Simulation summary

adsorbed Al(CH<sub>3</sub>CH(CH<sub>2</sub>)CH<sub>3</sub>)F<sub>2</sub> on the Al-terminated (100) facet of NiAl; optB88-vdW//rev-vdW-DF2 (remark: the same calculation in rev-vdW-DF2 missed its lab check); adsorption energy (negative if bound) -2.75 eV; formation energy (against Al(s), CH4(g), HF(g) and H2(g)) -3.17 eV
SiH<sub>3</sub>N(CH<sub>3</sub>)<sub>2</sub> adsorbed on (112)-oriented, Si-terminated tetragonal WSi<sub>2</sub> after prior adsorption of 18.5 W atoms/nm², in-plane cell area 1.24 nm²; optB88-vdW//rev-vdW-DF2 (remark: the same calculation in rev-vdW-DF2 missed its lab check on clean surfaces; a pose with a barely broken bond is lower; an adsorbed state may be short-lived; it may split as it lands; the layer is metastable); adsorption energy (negative if bound) -3.78 eV
SiF<sub>4</sub> adsorbed on an IrSi(011) slab (axes b < a < c), Si-terminated and precovered with 15.3 Si per nm², in-plane cell area 1.57 nm²; r2SCAN+rVV10//rev-vdW-DF2 (remark: the same calculation in rev-vdW-DF2 missed its lab check on clean surfaces; the layer is metastable); adsorption energy (negative if bound) -0.29 eV; change in adsorption energy from the clean surface (positive if weaker) 0.04 eV
aniline adsorbed on bare 4H-SiC(11-20), molecular adsorption, coverage 0.93 nm⁻²; ωB97M-V//r2SCAN+rVV10 (remark: the same calculation in r2SCAN+rVV10 missed its lab check); adsorption energy (negative if bound) -4.82 eV
Ru(PF3)5 adsorbed on Ru(0001) precovered with 7.5 H per nm², 1.59 nm² cell; optB88-vdW//rev-vdW-DF2 (remark: the same calculation in rev-vdW-DF2 missed its lab check on clean surfaces); adsorption energy (negative if bound) -0.82 eV; change in adsorption energy from the clean surface (positive if weaker) -0.08 eV
enol tautomer of hexafluoroacetylacetone adsorbed on a bare aluminum (111) surface, molecular adsorption, coverage 0.91 nm⁻²; r2SCAN+rVV10 in VASP (remark: this method missed its lab check); adsorption energy (negative if bound) -1.84 eV
adsorbed Al(CH<sub>3</sub>)<sub>3</sub> on Rh(211) with preadsorbed Al at 5.6 atoms/nm², in-plane cell area 1.07 nm²; rev-vdW-DF2 (remark: this method missed its lab check on clean surfaces; a pose with a barely broken bond is lower; an adsorbed state may be short-lived; it may split as it lands); adsorption energy (negative if bound) -1.46 eV; change in adsorption energy from the clean surface (positive if weaker) 0.88 eV
AlMe2(OiPr) adsorbed on bare Cu2O(111), coverage 0.81 per nm², intact; r2SCAN+rVV10 (remark: not checked against measurements; counts from the monomer, though the vapour can be largely dimers; at best metastable, as a reacted form is lower in r2SCAN+rVV10); adsorption energy (negative if bound) -3.07 eV
adsorbed O<sub>3</sub> on Ir(111) (cyclopentadienyl precoverage 1.9 nm⁻²), in-plane cell area 1.61 nm²; optB88-vdW//rev-vdW-DF2 (remark: the same calculation in rev-vdW-DF2 missed its lab check on clean surfaces; includes a transfer of charge that depends on the cell, and is probably overstated; an adsorbed state may be short-lived; only a state on top of the layer, and a chemisorbed one may have been missed; it may split as it lands; the layer has a lower arrangement that the search missed); adsorption energy (negative if bound) -1.04 eV
CoCl<sub>2</sub> on Si-terminated CoSi<sub>2</sub>(111) with 5.4 preadsorbed CH<sub>3</sub> per nm², in-plane cell area 1.12 nm²; r2SCAN+rVV10//rev-vdW-DF2 (remark: the same calculation in rev-vdW-DF2 missed its lab check on clean surfaces; the surface itself rearranges; the layer rearranges into a lower form than its reference); adsorption energy (negative if bound) -3.33 eV; change in adsorption energy from the clean surface (positive if weaker) -0.34 eV
Si<sub>2</sub>Cl<sub>6</sub>* on Co/Si-terminated CoSi(100) precovered with 2.6 CH<sub>2</sub>CHCH<sub>2</sub>/nm², in-plane cell area 1.17 nm²; r2SCAN+rVV10//rev-vdW-DF2 (remark: the same calculation in rev-vdW-DF2 missed its lab check on clean surfaces; it may split as it lands; the slab's lower magnetic state isn't used); adsorption energy (negative if bound) -1.61 eV
HCl adsorbed on Ru/Si-terminated CsCl-type RuSi(110) precovered with 3.1 Cl per nm², in-plane cell area 0.97 nm²; r2SCAN+rVV10//rev-vdW-DF2 (remark: the same calculation in rev-vdW-DF2 missed its lab check on clean surfaces; an adsorbed state may be short-lived); adsorption energy (negative if bound) -0.29 eV; change in adsorption energy from the clean surface (positive if weaker) 0.04 eV
Ru(EtCp)2 adsorbed on hydroxylated bixbyite In2O3(111), with 3.4 bridging OH per nm², molecular adsorption, coverage 0.56 nm⁻²; r2SCAN+rVV10 (remark: not checked against measurements); adsorption energy (negative if bound) -1.23 eV
Si3H8 adsorbed on Si-terminated PtSi(011) (axes b < a < c) precovered with 5.1 F per nm², 1.58 nm² cell; RPBE//rev-vdW-DF2 (remark: the same calculation in rev-vdW-DF2 missed its lab check on clean surfaces; it may split as it lands); adsorption energy (negative if bound) 0.53 eV; change in adsorption energy from the clean surface (positive if weaker) 0.23 eV
TaCl<sub>5</sub> on unpassivated, bare Ta(110), molecular adsorption, coverage 0.81 nm⁻²; vdW-DF2 (remark: the same calculation in r2SCAN+rVV10 missed its lab check; at best metastable, as a reacted form is lower in r2SCAN+rVV10); adsorption energy (negative if bound) -2.87 eV
c-CH(CH<sub>2</sub>CH<sub>3</sub>)CH<sub>2</sub>CH<sub>2</sub>CH<sub>2</sub>CH<sub>2</sub> on RuAl(110) with mixed Al/Ru termination; r2SCAN+rVV10//rev-vdW-DF2 (remark: the same calculation in rev-vdW-DF2 missed its lab check; the slab's lower magnetic state isn't used); adsorption energy (negative if bound) -1.12 eV; formation energy (against CH4(g) and H2(g)) 4.14 eV
MoO<sub>2</sub>Cl<sub>2</sub> adsorbed on Mo(321) already carrying 7.2 CO adsorbates per square nanometre, in-plane cell area 1.11 nm²; rev-vdW-DF2 (remark: this method missed its lab check on clean surfaces; the layer rearranges into a higher form than its reference, and a lower one may exist; it may split as it lands); adsorption energy (negative if bound) -4.43 eV
atomic N adsorbed on bare monoclinic ZrO2(001), coverage 0.93 per nm²; r2SCAN+rVV10 (remark: not checked against measurements; distant slab atoms move, so it may depend on the cell's size; the surface is metastable, as it has a lower form; a bond of the surface opens); adsorption energy (negative if bound) -2.34 eV; adsorption energy (against half a free N2 molecule) 2.45 eV
ZrCl<sub>3</sub> adsorbate on D0₂₃-type ZrAl<sub>3</sub>(110), Al termination; r2SCAN+rVV10//rev-vdW-DF2 (remark: the same calculation in rev-vdW-DF2 missed its lab check); adsorption energy (negative if bound) -2.94 eV; formation energy (against Zr(s), HCl(g) and H2(g)) -5.97 eV
atomic I adsorbed on Al-terminated θ-CuAl2(001) precovered with 3.4 CH3CH(CH2)CH3 per nm², in-plane cell area 1.46 nm²; rev-vdW-DF2 (remark: this method missed its lab check on clean surfaces; the surface itself rearranges); adsorption energy (negative if bound) -2.87 eV; change in adsorption energy from the clean surface (positive if weaker) -0.03 eV
Rh(CH2CHCH2)(CO)2 adsorbed on Al/Rh-terminated RhAl(110) precovered with 2.0 CH2CHCH2 per nm², 1.01 nm² cell; optB88-vdW//rev-vdW-DF2 (remark: the same calculation in rev-vdW-DF2 missed its lab check on clean surfaces); adsorption energy (negative if bound) -2.79 eV; change in adsorption energy from the clean surface (positive if weaker) 0.11 eV
SiMe3Cl adsorbed on GaN(10-10), with one NH2 on each top Ga and one H on each top N, molecular adsorption, coverage 1.01 nm⁻²; RPBE-D3//r2SCAN+rVV10 (remark: not checked against measurements); adsorption energy (negative if bound) -0.46 eV
atomic Cl adsorbed on Ni-terminated δ-Ni2Si(100) (axes b < a < c) precovered with 11.5 H per nm², 1.05 nm² cell; optB88-vdW//rev-vdW-DF2 (remark: the same calculation in rev-vdW-DF2 missed its lab check on clean surfaces; the layer rearranges into a higher form than its reference, and a lower one may exist); adsorption energy (negative if bound) -2.97 eV; change in adsorption energy from the clean surface (positive if weaker) 0.54 eV
MeOH adsorbed on Si(100)-(2×1), with one Br on each dimer atom, coverage 0.85 per nm², intact; r2SCAN+rVV10 (remark: not checked against measurements); adsorption energy (negative if bound) -0.27 eV